DFT results

formula & theory & dTS(Ru-O), breaking bond [angstrom] & abs(ν_imag) at the TS, rigid slab [cm^-1] & transition-state net Bader charge of the adsorbate [e] & zero-point vibrational energy correction to the forward reaction barrier [eV] \\
\hline
loss of one O atom from adsorbed RuO(CH2CHCHCH2) to the Ru(10-15) surface, leaving Ru(CH2CHCHCH2)* and O* & rev-vdW-DF2 & 2.38 & 135 & -1.11 & -0.03 \\
surface step Ru(OH)(ads) → Ru(ads) + OH(ads) on RuAl(100) with Al termination & rev-vdW-DF2 & 2.86 & 126 & -2.66 & 0.01 \\